DFT results

Compound & System & Functional & Remark & Relative energy ΔE of the reactant complex (free gas + empty glass = 0) [eV] \\
\hline
amorphous SiO2 & reaction Si-O + H2O → Si-OH + H-O of one molecule with one Si-O bond, at one 1.63 Å bond picked for a low transition state, with the attacked Si bonded to 4 O, and the leaving O to 2 Si at an angle of 117° to the bond & r²SCAN on r²SCAN+rVV10 geometries & not checked against measurements; a learned potential made the glass & -0.24 \\
organosilica glass (SiCOH) with Si:CH3 = 3:2 (model composition Si$_{27}$C$_{18}$O$_{45}$H$_{54}$) & reaction Si-CH3 + CH3OH → Si-OCH3 + CH4 of one molecule with one Si-CH3 bond, at one 1.84 Å bond picked for a low transition state and for a low product, with the attacked Si bonded to 3 O and 1 C, and the leaving C to 3 H and 1 Si at angles of 109°, 112° and 112° to the bond & r²SCAN+rVV10 & not checked against measurements; the glass is a bond-switching model & -0.61 \\
amorphous phase of Al$_2$SiO$_5$ & reaction Al-O + HF → Al-F + H-O of one molecule with one Al-O bond, at one 1.75 Å bond picked as typical, with the attacked Al bonded to 4 O, and the leaving O to 3 Al at angles of 93° and 146° to the bond & rev-vdW-DF2 on r²SCAN+rVV10 geometries & not checked against measurements; a learned potential made the glass; the search is unsure in glasses with a metal & -0.47 \\
amorphous SiBCN with 8 at.% H (Si$_{28}$B$_{24}$N$_{54}$C$_8$H$_{10}$ model) & reaction B-N + H2 → B-H + H-N of one molecule with one B-N bond, at one 1.4 Å bond picked as typical, with the attacked B bonded to 2 N and 1 C, and the leaving N to 1 H, 1 B and 1 Si at angles of 120° and 123° to the bond & r²SCAN on r²SCAN+rVV10 geometries & not checked against measurements; the glass is a bond-switching model; this glass's gap and easiest reactions may be those of defects & -0.03 \\
borosilicate glass with an atomic ratio B:Si = 4:15 (modeled as Si$_{30}$B$_8$O$_{72}$) & reaction Si-O + HF → Si-F + H-O of one molecule with one Si-O bond, at one 1.63 Å bond picked for a low product, with the attacked Si bonded to 4 O, and the leaving O to 1 B and 1 Si at an angle of 137° to the bond & r²SCAN+rVV10 & not checked against measurements; the glass is a bond-switching model & -0.31 \\
amorphous phase of MgSiO$_3$ & reaction Mg-O + HF → Mg-F + H-O of one molecule with one Mg-O bond, at one 2.02 Å bond picked for a low product, with the attacked Mg bonded to 5 O, and the leaving O to 1 Si and 2 Mg at angles of 91° and 137° to the bond & r²SCAN on r²SCAN+rVV10 geometries & not checked against measurements; a learned potential made the glass; other bonds change too; the search is unsure in glasses with a metal; counted from a lower form of the glass & -1.01 \\
amorphous phase of TiO$_2$ & reaction Ti-O + H2 → Ti-H + H-O of one molecule with one Ti-O bond, at one 1.87 Å bond picked for a low transition state, with the attacked Ti bonded to 5 O, and the leaving O to 3 Ti at angles of 101° and 124° to the bond & r²SCAN on r²SCAN+rVV10 geometries & not checked against measurements; a learned potential made the glass; other bonds change too; the search is unsure in glasses with a metal & 0.81 \\
amorphous phase of Si$_4$O$_5$N$_2$ & reaction Si-N + H2O → Si-OH + H-N of one molecule with one Si-N bond, at one 1.75 Å bond picked for a low transition state, with the attacked Si bonded to 2 O and 2 N, and the leaving N to 3 Si at angles of 115° and 129° to the bond & r²SCAN on r²SCAN+rVV10 geometries & not checked against measurements; a learned potential made the glass & -0.43 \\
borophosphosilicate glass (BPSG) with 3 B and 2 P atoms per 14 Si atoms (Si$_{28}$B$_6$P$_4$O$_{75}$ cell) & reaction B-O + HCl → B-Cl + H-O of one molecule with one B-O bond, at one 1.37 Å bond picked for a low transition state, with the attacked B bonded to 3 O, and the leaving O to 1 B and 1 Si at an angle of 118° to the bond & r²SCAN+rVV10 & not checked against measurements; the glass is a bond-switching model & -0.59 \\
amorphous SiOCN with 11 at.% H (Si$_{40}$O$_{40}$N$_{18}$C$_{10}$H$_{14}$ model) & reaction Si-N + H2 → Si-H + H-N of one molecule with one Si-N bond, at one 1.75 Å bond picked for a low product, with the attacked Si bonded to 2 O and 2 N, and the leaving N to 3 Si at angles of 125° and 126° to the bond & r²SCAN on r²SCAN+rVV10 geometries & not checked against measurements; the glass is a bond-switching model & -0.05 \\
hydrogenated amorphous silicon carbon nitride (SiCN:H) with 39 at.% H (model composition Si$_{36}$N$_{22}$C$_{28}$H$_{54}$) & reaction Si-C + NH3 → Si-NH2 + H-C of one molecule with one Si-C bond, at one 1.85 Å bond picked as typical, with the attacked Si bonded to 1 N and 3 C, and the leaving C to 1 H and 3 Si at angles of 104°, 111° and 116° to the bond & r²SCAN on r²SCAN+rVV10 geometries & not checked against measurements; the glass is a bond-switching model & -0.20 \\
Si$_{40}$C$_{44}$H$_{60}$ model of a-SiC:H at 42 at% H & reaction Si-Si + H2 → Si-H + H-Si of one molecule with one Si-Si bond, at one 2.4 Å bond picked for a low transition state, with the attacked Si bonded to 3 C and 1 Si, and the leaving Si to 3 C and 1 Si at angles of 96°, 101° and 118° to the bond & PBE0-D3(BJ) on r²SCAN+rVV10 geometries & not checked against measurements; the glass is a bond-switching model & -0.13 \\
amorphous phase of HfSiO$_4$ & reaction Hf-O + H2O → Hf-OH + H-O of one molecule with one Hf-O bond, at one 2.1 Å bond picked for a low transition state, with the attacked Hf bonded to 5 O, and the leaving O to 3 Hf at angles of 97° and 108° to the bond & rev-vdW-DF2 on r²SCAN+rVV10 geometries & not checked against measurements; a learned potential made the glass; the search is unsure in glasses with a metal & -1.08 \\
organosilicate glass (SiCOH) with CH2 as a quarter of its bridges (modelled as Si32C16O48H32) & reaction Si-C + H2 → Si-H + H-C of one molecule with one Si-C bond, at one 1.88 Å bond picked as typical, with the attacked Si bonded to 2 O and 2 C, and the leaving C to 2 H and 2 Si at angles of 107°, 108° and 118° to the bond & PBE0-D3(BJ) on r²SCAN+rVV10 geometries & not checked against measurements; the glass is a bond-switching model & -0.13 \\
7 at.% F-doped silica glass (SiOF) modeled as Si$_{36}$F$_8$O$_{68}$ & reaction Si-O + H2O → Si-OH + H-O of one molecule with one Si-O bond, at one 1.62 Å bond picked as typical, with the attacked Si bonded to 4 O, and the leaving O to 2 Si at an angle of 150° to the bond & r²SCAN on r²SCAN+rVV10 geometries & not checked against measurements; the glass is a bond-switching model & -0.30 \\
amorphous SiO$_2$ network averaging 1/6 OH group per Si atom (model stoichiometry Si$_{36}$O$_{75}$H$_6$) & reaction Si-OH + HCl → Si-Cl + H2O of one molecule with one Si-OH bond, at one 1.62 Å bond picked for a low product, with the attacked Si bonded to 4 O, and the leaving O to 1 H and 1 Si at an angle of 124° to the bond & r²SCAN+rVV10 & not checked against measurements; the glass is a bond-switching model & -0.28 \\